VPtNi (space group Imm2), (010) surface, 9.1 Å film / GGA-PBE / surface energy per unit area 2.8 J/m2
InBi(11-20) (space group No. 194), thickness t = 8.7 Å / LDA (remark: doubtful: it includes the strain energy of another functional's geometry) / surface energy per unit area 0.5 J/m2